compound	space group	case	method	remark	result
VWPd4	P4/mmm	(101) surface, 10.6 Å film	DFT-r2SCAN	doubtful	mean nearest-neighbour (NN) spacing 2.623 angstrom; film thickness measured between the outermost atomic centers 9.832 angstrom; closest atom–atom distance 2.548 angstrom
(110) monoclinic CuTa₅ surface	No. 12	12.8 Å thin film	DFT-r2SCAN	-	mean nearest-neighbour (NN) spacing 2.712 angstrom; film thickness measured between the outermost atomic centers 11.33 angstrom; closest atom–atom distance 2.630 angstrom
Cr2SbTe6	P-31m	(11-20) surface, 7.0 Å film	DFT-PBEsol	not the ground state	mean nearest-neighbour (NN) spacing 2.593 angstrom; film thickness measured between the outermost atomic centers 6.045 angstrom; closest atom–atom distance 2.515 angstrom
K2SCl4Br2	I4/m	(101) surface, 11.3 Å film	DFT-HSE06	-	mean nearest-neighbour (NN) spacing 2.556 angstrom; film thickness measured between the outermost atomic centers 9.080 angstrom; closest atom–atom distance 2.261 angstrom
(100) monoclinic Sn₄AuSb₂ surface	No. 12	11.9 Å thin film	DFT-r2SCAN	-	mean nearest-neighbour (NN) spacing 2.776 angstrom; film thickness measured between the outermost atomic centers 10.35 angstrom; closest atom–atom distance 2.728 angstrom
(100) tetragonal Zn₂HgTe₃ surface	No. 119	4.4 Å thin film	DFT-HSE06	-	mean nearest-neighbour (NN) spacing 2.615 angstrom; film thickness measured between the outermost atomic centers 2.748 angstrom; closest atom–atom distance 2.579 angstrom
Zn₂Ni₃La	-	(110)-cut slab, ca. 12 Å thick, in the ordered crystal's own setting, outermost Ni sites occupied by Co	DFT-PBEsol	-	mean nearest-neighbour (NN) spacing 2.421 angstrom; height difference Δz between the highest and lowest atoms 10.55 angstrom; nearest-neighbor distance between a substituted site and the rest of the film 2.210 angstrom
(010) orthorhombic Ti₂CaN₃ surface	No. 71	10.3 Å thin film	DFT-r2SCAN	-	mean nearest-neighbour (NN) spacing 2.053 angstrom; film thickness measured between the outermost atomic centers 8.422 angstrom; closest atom–atom distance 1.891 angstrom
(001) orthorhombic CdCa₂O₃ surface	No. 71	5.0 Å thin film	DFT-HSE06	-	mean nearest-neighbour (NN) spacing 2.311 angstrom; film thickness measured between the outermost atomic centers 3.192 angstrom; closest atom–atom distance 2.298 angstrom
(110) tetragonal Ag₂NaCl₃ surface	No. 139	11.0 Å thin film	DFT-HSE06	-	mean nearest-neighbour (NN) spacing 2.766 angstrom; film thickness measured between the outermost atomic centers 8.553 angstrom; closest atom–atom distance 2.740 angstrom
(101̄0) trigonal Al₃Ni₂Pt surface	No. 164	7.2 Å thin film	DFT-r2SCAN	-	mean nearest-neighbour (NN) spacing 2.437 angstrom; film thickness measured between the outermost atomic centers 5.939 angstrom; closest atom–atom distance 2.349 angstrom
(101̄0) rhombohedral Ca₆Ba surface	No. 148	4.7 Å thin film	DFT-PBEsol	-	mean nearest-neighbour (NN) spacing 3.649 angstrom; film thickness measured between the outermost atomic centers 2.869 angstrom; closest atom–atom distance 3.569 angstrom
(311) L12 PtFe₃ surface	No. 221	6.6 Å thin film	DFT-r2SCAN	-	mean nearest-neighbour (NN) spacing 2.512 angstrom; film thickness measured between the outermost atomic centers 5.530 angstrom; closest atom–atom distance 2.486 angstrom
(112̄0) rhombohedral TlLaSeTe surface	No. 160	6.7 Å thin film	DFT-HSE06	-	mean nearest-neighbour (NN) spacing 2.987 angstrom; film thickness measured between the outermost atomic centers 4.765 angstrom; closest atom–atom distance 2.782 angstrom
(010) orthorhombic gallium orthotantalate surface	No. 33	9.3 Å thin film	DFT-r2SCAN	-	mean nearest-neighbour (NN) spacing 1.895 angstrom; film thickness measured between the outermost atomic centers 9.100 angstrom; closest atom–atom distance 1.811 angstrom
(110) monoclinic Cr₂FeSe₄ surface	No. 12	17.0 Å thin film	DFT-PBEsol	-	mean nearest-neighbour (NN) spacing 2.395 angstrom; film thickness measured between the outermost atomic centers 16.02 angstrom; closest atom–atom distance 2.341 angstrom
KScSe2	-	(11-20) film, about 14 Å thick (on the ordered crystal's own axes), with Rb for the outermost K	DFT-PBEsol	-	mean nearest-neighbour (NN) spacing 2.765 angstrom; height difference Δz between the highest and lowest atoms 13.13 angstrom; nearest-neighbor distance between a substituted site and the rest of the film 3.300 angstrom
(112̄0) trigonal Bi₂ZnO₆ surface	No. 162	10.9 Å thin film	DFT-HSE06	-	mean nearest-neighbour (NN) spacing 2.016 angstrom; film thickness measured between the outermost atomic centers 10.37 angstrom; closest atom–atom distance 1.886 angstrom
(100) orthorhombic BiPd₃ surface	No. 51	16.4 Å thin film	DFT-r2SCAN	-	mean nearest-neighbour (NN) spacing 2.827 angstrom; film thickness measured between the outermost atomic centers 14.30 angstrom; closest atom–atom distance 2.790 angstrom
Mo3GeSi5	Imm2	(110) surface, 12.2 Å film	DFT-r2SCAN	-	mean nearest-neighbour (NN) spacing 2.538 angstrom; film thickness measured between the outermost atomic centers 11.10 angstrom; closest atom–atom distance 2.458 angstrom
monoclinic In₂Bi₂Sb₂Te₉	No. 12	isolated sheet, 2-layer stack	r²SCAN+D3(BJ)	-	mean nearest-neighbour (NN) spacing 2.975 angstrom; height difference Δz between the highest and lowest atoms 17.72 angstrom; average spacing between adjacent layers 10.33 angstrom
(112̄0) rhombohedral Sn₃P₄ surface	No. 166	4.1 Å thin film	DFT-r2SCAN	-	mean nearest-neighbour (NN) spacing 2.343 angstrom; film thickness measured between the outermost atomic centers 2.772 angstrom; closest atom–atom distance 2.169 angstrom
(112̄0) hexagonal ordered BaZnSi₀.₅Sn₀.₅ surface	No. 187	6.7 Å thin film	DFT-r2SCAN	-	mean nearest-neighbour (NN) spacing 2.768 angstrom; film thickness measured between the outermost atomic centers 5.110 angstrom; closest atom–atom distance 2.365 angstrom
(001) monoclinic Al₃Pt₂Sr₂ surface	No. 12	6.5 Å thin film	DFT-r2SCAN	-	mean nearest-neighbour (NN) spacing 2.703 angstrom; film thickness measured between the outermost atomic centers 5.170 angstrom; closest atom–atom distance 2.500 angstrom